Simulation summary

[ωB97M-V//r2SCAN+rVV10] GaN (0001) slab carrying 0.75 F per top Ga, ligand transfer F* + AlCl(CH3)2 → CH3* + AlFCl(CH3), which hands CH3 to a top Ga atom (originally bonded to 3 N and 3 F), 1.40 nm² cell (remark: r2SCAN+rVV10 missed its lab check on barriers; a barrierless path may exist; a bond has opened before the start, over an unknown barrier; other bonds change too; the polar slab has an unscreened field): activation barrier (from the adsorbed state) = 0.13 eV, overall barrier (largest rise from any state to a later one, desorption included) = 3.60 eV
[ωB97M-V//r2SCAN+rVV10] bare (001) face of tetragonal-phase SrTiO₃, terminated by a SrO plane, etch step PF3(g) → F (on 3 Sr and 1 Ti) + PF2 (on 1 O and 2 Sr), with the surface's Ti-O, Sr-O and Sr-O parted (PF3 breaking its P-F bond), 1.21 nm² cell (remark: not checked against measurements; the path starts from an adduct; the saddle covers only a later part of the step; the saddle may be that of another motion): activation barrier (from the start of the path) = 0.09 eV, transition-state energy (relative to the separated reactants) = -2.76 eV, overall barrier (largest rise from any state to a later one) = 0.09 eV
[HSE06-D3(BJ)//r2SCAN+rVV10] unpassivated, adsorbate-free Ge(001) surface, 2×1, reaction GeH3SiH3(g) → GeH2SiH3* + H* (dissociative adsorption) at the two atoms of one dimer (bare Ge and bare Ge), 2.56 nm² cell (remark: r2SCAN+rVV10 missed its lab check on barriers): activation barrier (from the adsorbed state) = 0.65 eV, transition-state energy (relative to the separated reactants) = -0.13 eV, reverse barrier = 1.96 eV, overall barrier (largest rise from any state to a later one) = 0.65 eV
[r2SCAN+rVV10] clean InAs(111)B-2×2, reaction Al(CH3)3(g) → Al(CH3)2* + CH3* (dissociative adsorption) at two atoms of one trimer (bare As and bare As), 1.92 nm² cell (remark: this method missed its lab check on barriers): activation barrier (from the adsorbed state) = 1.32 eV, transition-state energy (relative to the separated reactants) = 0.62 eV, overall barrier (largest rise from any state to a later one) = 1.32 eV
[RPBE//r2SCAN+rVV10] β-Si₃N₄(0001) surface with 6.0 NH₂/nm² and 6.0 NH/nm², reaction N-H* + VOCl3 → N-VOCl2* + HCl (first ligand exchange), 1.50 nm² cell (remark: r2SCAN+rVV10 missed its lab check on barriers): activation barrier (from the adsorbed state) = 0.59 eV, transition-state energy (relative to the separated reactants) = 0.71 eV, reverse barrier (from the adsorbed products) = 0.31 eV, overall barrier (largest rise from any state to a later one, desorption included) = 0.71 eV
[r2SCAN+rVV10] Si(110), with one H on each top Si atom, etch step (*Si)(*SiH)2Si(NH2) + HCl(g) → (*Si)(*SiH)SiCl(NH2) + *SiH2 (HCl breaking the Si-Si chain bond), 1.25 nm² cell (remark: this method missed its lab check on barriers): activation barrier (from the adsorbed state) = 1.65 eV, transition-state energy (relative to the separated reactants) = 1.23 eV, reverse barrier = 0.46 eV
[RPBE//r2SCAN+rVV10] α-quartz SiO₂(0001) with a silanol number of 9.7 OH/nm² (all geminal), etch step (*O)SiCl3 + HCl(g) → *OH + SiCl4(g) (HCl breaking the last Si-O back bond; once the site has reacted with 1 HCl), 1.44 nm² cell (remark: r2SCAN+rVV10 missed its lab check on barriers; a higher saddle may lie on the way): activation barrier (from the adsorbed state) = 2.53 eV, transition-state energy (relative to the separated reactants) = 2.54 eV, reverse barrier (from the adsorbed products) = 3.50 eV
[r2SCAN+rVV10] (100) surface of Si₀.₅Ge₀.₅ in the 2×1 reconstruction with one Cl at each end of every dimer, etch step (*Ge)GeCl3 → *GeCl + GeCl2(g) (GeCl2 leaving; once the site has reacted with 2 HCl), at the Ge that starts bonded to Cl at 2.15, Cl at 2.15, Cl at 2.16 and Ge at 2.49 Å, whose 2.15 Å bond breaks, whose 2.49 Å bond breaks, 1.22 nm² cell (remark: this method missed its lab check on barriers; includes the strain of a crowded layer; one random arrangement of the alloy): activation barrier = 1.00 eV
[RPBE//r2SCAN+rVV10] hydroxylated wurtzite ZnO(0001), OH_br density = 5.6 nm⁻² (br = bridging), reaction O-ZnEt* + H2O2 → O-Zn(OEt)* + H2O (oxidant's insertion; following O-H* + ZnEt2 → O-ZnEt* + C2H6; the grafted Zn is bonded to one O and one OH of the surface), 1.08 nm² cell (remark: not checked against measurements; a higher saddle may lie on the way; other bonds change too; the polar slab has an unscreened field; the saddle covers only a later part of the step): activation barrier (from the start of the path) = 3.09 eV, transition-state energy (relative to the separated reactants) = -0.99 eV
[rev-vdW-DF2 on r2SCAN+rVV10 geometries] GeSe₂ in the amorphous state, reaction Ge-Se + H2O → Ge-OH + H-Se of one molecule with one Ge-Se bond, at the bond with the lowest transition state found (remark: barely checked against measurements; a learned potential made the glass; probably about 0.2 eV too low, to judge by coupled cluster on molecules): activation barrier (from the molecule's lowest state beside the bond) = 0.56 eV
[r2SCAN+rVV10] Ni(111) clean surface, reaction SiH4 → SiH3* + H* (dissociative adsorption), 0.83 nm² cell (remark: this method missed its lab check on barriers; no saddle was found): activation barrier (from the start of the path) = 0.00 eV
[RPBE//r2SCAN+rVV10] unpassivated, adsorbate-free Ge(001) surface, 2×1, reaction Si2H6(g) → Si2H5* + H* (dissociative adsorption; Si2H5 goes to the Ge atom and H to the B atom) at the two atoms of one dimer (bare Ge and bare B), 2.56 nm² cell (remark: r2SCAN+rVV10 missed its lab check on barriers; a barrierless path may exist; one fragment hasn't reached its own site): activation barrier (from the adsorbed state) = 0.04 eV, transition-state energy (relative to the separated reactants) = 0.45 eV, overall barrier (largest rise from any state to a later one) = 0.45 eV
[r2SCAN+rVV10] bare Co(0001), reaction CoCp2 → Co(C5H5)* + C5H5* (dissociative adsorption), 0.84 nm² cell (remark: this method missed its lab check on barriers; a barrierless path may exist; a higher saddle may lie on the way; the saddle covers only part of the step): activation barrier (from the adsorbed state) = 0.29 eV, transition-state energy (relative to the separated reactants) = -0.94 eV, reverse barrier = 2.01 eV, overall barrier (largest rise from any state to a later one) = 0.29 eV
[HSE06-D3(BJ)//r2SCAN+rVV10] chlorinated α-Al2O3(0001), with 5.1 terminal Cl and 5.1 bridging OH per nm², reaction O-H* + AlMe3 → O-AlMe2* + CH4 (first ligand exchange), 1.37 nm² cell (remark: r2SCAN+rVV10 missed its lab check on barriers): activation barrier (from the adsorbed state) = 1.26 eV, transition-state energy (relative to the separated reactants) = 0.66 eV, reverse barrier (from the adsorbed products) = 2.74 eV, overall barrier (largest rise from any state to a later one, desorption included) = 1.26 eV
[RPBE//r2SCAN+rVV10] Cl-covered Ge(001)-2×1, reaction SiH2Cl2(g) + Cl* → H* + SiHCl3(g) (exchange with a surface group; the two bonds swap partners) at a surface Sn atom next to Ge, 2.56 nm² cell (remark: not checked against measurements): activation barrier (from the adsorbed state) = 1.45 eV, transition-state energy (relative to the separated reactants) = 1.86 eV, reverse barrier (from the adsorbed products) = 1.83 eV, overall barrier (largest rise from any state to a later one, desorption included) = 1.86 eV
[r2SCAN+rVV10] clean (2×2)-reconstructed GaAs(111)B surface, reaction H2O(g) → OH* + H* (dissociative adsorption) at two atoms of one trimer (bare As and bare As), 1.66 nm² cell (remark: this method missed its lab check on barriers): activation barrier (from the adsorbed state) = 2.53 eV, transition-state energy (relative to the separated reactants) = 2.27 eV, overall barrier (largest rise from any state to a later one) = 2.53 eV